## bixbyite In₂O₃, Hg on the In site (Hg_In), charge 0, spin 1/2, on the In site with 6 O at a mean 2.19 Å, about C2 symmetry, nucleus: In with 6 O at 2.14 to 2.23 Å, 4.35 Å from the atom with the most spin, mean of 2 alike
HSE06 results
remark: the isotropic part lacks core polarization
isotropic part of the ¹¹⁵In hyperfine interaction: -29.9 MHz
axial component of the ¹¹⁵In hyperfine tensor, (A∥ − a_iso)/2: -0.48 MHz